DFT results

PBEsol run on Cr2AlB2 (Cmmm), (100) surface, 7.3 Å film finished: DOS near E_F (about ±0.2 eV) = 0.522 states/eV per atom, spin polarization ratio near the Fermi energy = 43.40 %, maximum local spin moment = 1.879 μ_B
LDA+U run on rhombohedral Te4O9 (R-3), copper-on-tellurium substitution (Cu(Te)) (6-fold site), 1 of 8 replaced (remark: doubtful) finished: M_tot per cell = 0.495 μ_B, maximum local spin moment = 0.031 μ_B
r2SCAN run on hexagonal Co (P6/mmm), (10-11)-oriented surface, 9.8-Å-thick slab (remark: doubtful: it includes the strain energy of another functional's geometry) finished: γ_surf = 2.10 J/m² [experiment: Co (phase not stated): mean surface energy 1.95 J/m² (at melting point)]
r2SCAN run on tetragonal Ag4Ca3BaSe2Te2F4 (I4mm) finished: ΔE_mix vs. P4mm Ba2Ag2SeTeF2 and P4mm Ca2Ag2SeTeF2 = 11.76 meV per atom
LDA run on monoclinic In2Sb2S3Te3 (Pm) finished: DOS near E_F (about ±0.2 eV) = 0.238 states/eV per atom
r2SCAN run on cubic HgKRbTe (F-43m), barium-on-potassium substitution (Ba(K)), 1 of 8 replaced (remark: doubtful: the moment doesn't fit the electron count, so bands are partly filled on this k-mesh) finished: theoretical width of the largest electronic gap close to E_F = 2.209 eV, theoretical E_gap (HOMO-LUMO) = 0.000 eV
HSE06 run on tetragonal Ag2SrTe2 (I4/mmm), neutral missing silver atom (v(Ag)), 25-atom host supercell, chemical potentials taken from the elemental phases (remark: doubtful: it includes the strain energy of another functional's geometry) finished: defect formation energy = 0.82 eV
HSE06 run on tetragonal Pt4Y2Ge3Si (P-4m2), neutral silicon-on-platinum antisite (Si(Pt)) (site 2 of 3), supercell of 30 atoms finished: DOS near E_F (about ±0.4 eV) = 0.302 states/eV per atom